When a (011)-oriented surface of AgZnNiF6 (C2/c, No. 15) (outermost layer F, subsurface 2 F, from the bulk band edges) is calculated with hybrid DFT (HSE06), the E_vac − E_VBM is 8.68 eV. We ran r²SCAN+rVV10 on the (001) surface of RuOF2 (Immm) (ending in F over RuO) and found that its local moment on the ruthenium atoms nearest the surface is 0.55 μ_B. When W on In's site in bixbyite In2O3 (Ia-3) (site 24d at 0.28 0 0.25) is calculated with DD-RSH-CAM, the PL band width W(300 K) for hole capture by the +2 state is 0.71 eV. When a neutral vacant chromium site in chromium diphosphide (C2/m, No. 12) (Cr-rich) is calculated with DFT (r2SCAN), the formation energy is 3.29 eV. We ran r²SCAN with HSE06 band edges on S vacancy in Ag2ZnSiS4 (Pmn21) (site 2a at 0 0.39 0.85, in the growth that favours it most) and found that its formation energy (EF = Eg/2) is 1.68 eV. When chlorine at the oxygen position in 3R delafossite YCuO2 is calculated with r²SCAN with HSE06 band edges (remark: further charges may be stable), the N_unpaired (q = +1) is 0.00, the N_unpaired (q = 0) is 1 and the N_unpaired (q = -1) is 0.00. We ran r²SCAN+rVV10 on a (101)-oriented surface of Ba2GeSb4S10 (P4_2/mbc, No. 135) (outermost layer half a plane of Ba, subsurface half a plane of S, half a plane of Ba and SbS) and found that its specific surface energy is 0.44 J/m^2. When N on O's site in MgO (Fm-3m) is calculated with hybrid DFT (HSE06), the metastable (+3/+2) thermodynamic transition level above the valence band edge is 0.45 eV, the metastable (+3/+2) thermodynamic transition level below the conduction band edge is 6.09 eV, the metastable (+2/+1) thermodynamic transition level above the valence band edge is 0.12 eV and the metastable (+2/+1) thermodynamic transition level below the conduction band edge is 6.42 eV.